Computed values

With HSE06, we obtain for K on the Rb site in MnRb₂Se₂ (space group Ibam) (1 in every 12 substituted) (remark: not the ground state) a lattice constant a of 7.354 Å, a lattice constant b of 13.76 Å, a lattice constant c of 6.693 Å, a mean distance from the doped site to its 10 nearest neighbours of 3.672 Å and a change in volume per atom of -0.679 %.

Calculations on a (11-20)-oriented hexagonal Gd₂O₂S surface (5.7 Å thick) with r2SCAN yield a largest spin moment on one atom of 6.923 μB.

Calculations on Zn_Cd⁰ (site 2 of 2) in MgCd₂ZnS₄ (space group I-4) (32-atom cell, chemical potentials of the pure elements) with vdW-DF-cx (remark: doubtful: it includes the strain energy of another functional's geometry) yield a formation energy of -0.22 eV.

Calculations on TeO₂ (space group P2₁2₁2₁) with RS-DDH yield a calculated widest gap near the Fermi level of 4.642 eV and a calculated gap between filled and empty levels of 4.642 eV. As measured, TeO2 (α, P41212) has an optical gap of 3.75 eV.

With HSE06, we obtain for the (10-10) surface of Zr2Ga (space group P63/mmc) (16.7 Å film) a work function of 3.70 eV.

Calculations on Sr2Ni2Sn2N (space group C2/m) with SevenNet-l3i5 (machine-learned potential) yield a lowest optical phonon at the zone centre (negative if imaginary) of 72.54 cm⁻¹.

Calculations on Vac_Ru⁰ (next to 3 Al, 3 Ni, 3 Ru and 5 Ti) in Ti₂Ru₂NiAl (space group P3m1) (36-atom cell, chemical potentials of the pure elements) with r2SCAN+rVV10+SOC (remark: doubtful: it includes the strain energy of another functional's geometry) yield a formation energy of 1.73 eV.

With r2SCAN+D3(BJ)-ATM, we obtain for Hf₃Zr₂Se₁₀ (space group C2/m) a calculated smallest direct gap of 0.856 eV.

With PBEsol, we obtain for a (11-20)-oriented Zr₂TiVC₄ surface (space group R3m) (4.7 Å thick) a surface energy of 3.42 J/m2.

With HSE12, we obtain for a (010)-oriented Ba₂GeNAs surface (space group P2₁/m) (8.4 Å thick) a calculated band gap of 1.02 eV.

With MACE-MPA-0 (machine-learned potential), we obtain for a (010)-oriented AgCoF₄ surface (space group Cmmm) (3.6 Å thick) (remark: not the ground state) a surface energy of 0.07 J/m2.

Calculations on Ag₂Ga₂TeSe₃ (space group Fmm2) with r2SCAN yield a volume of 26.2 Å³/atom.

With r2SCAN, we obtain for S_Se (next to 2 Ga and 2 In) in In₃Ga₃Se₈ (space group R-3m) (1/16 substitution) a density of states within about 0.4 eV of the Fermi level of 0.264 states/eV per atom.

With HSE06, we obtain for PdTe₅ (space group P2/m) a calculated band gap of 0.00 eV.

Calculations on Al_Fe⁰ (next to 2 Al and 12 Fe) in Fe₈Al (space group I4/mmm) (27-atom simulation cell) with HSE06 yield a density of states within about 0.4 eV of the Fermi level of 0.359 states/eV per atom, a spin polarisation near the Fermi level of -37.85 % and a largest spin moment on one atom of 3.034 μB.

Calculations on Pb_Ge in Co₅Ge₃ (space group P6₃/mcm) (1/12 substitution) with PET-OMat-S (machine-learned potential) yield a substitution energy of 2.36 eV.

Calculations on Zn₃TaNb₂F₁₈ (space group Immm) with BEEF-vdW (remark: doubtful: it includes the strain energy of another functional's geometry) yield a formation energy of -2.76 eV/atom.

Calculations on Ge₄SiC (space group I-4m2) with r2SCAN yield a density of states within about 0.4 eV of the Fermi level of 0.066 states/eV per atom.

Calculations on Vac_C⁰ in Ti₂Nb₃CN₄ (space group P-6m2) (40-atom cell, chemical potentials of the pure elements) with HSE06 (remark: doubtful: it includes the strain energy of another functional's geometry) yield a formation energy of 0.53 eV.

Calculations on Zn_Mn (next to 6 Al and 6 Mn) in γ2-Mn₅Al₈ (1/10 substitution) with PBEsol (remark: doubtful) yield a density of states within about 0.4 eV of the Fermi level of 0.597 states/eV per atom, a spin polarisation near the Fermi level of -15.48 %, a net spin moment of the cell of 5.309 μB and a largest spin moment on one atom of 1.452 μB.

With r2SCAN, we obtain for Te_P (next to 3 Al and 1 In) in InAl₅P₆ (space group C222) (1/12 substitution) a lattice constant a of 5.587 Å, a lattice constant b of 16.68 Å, a lattice constant c of 5.608 Å, a mean distance from the doped site to its 4 nearest neighbours of 2.713 Å and a change in volume per atom of 2.523 %.

With PET-MAD-S 1.6 (machine-learned potential), we obtain for Ti₃VAl₂N₂ (space group P3m1) a volume of 12.7 Å³/atom.

Calculations on Sb_Te in Sc₂Se₂Te (space group Immm) (1/9 substitution) with MS-PBEl (remark: doubtful) yield a calculated widest gap near the Fermi level of 0.370 eV.

With PBEsol, we obtain for a (101)-oriented Sc₅RuAu₄ surface (space group P4/mmm) (12.9 Å thick) a surface energy of 1.72 J/m2.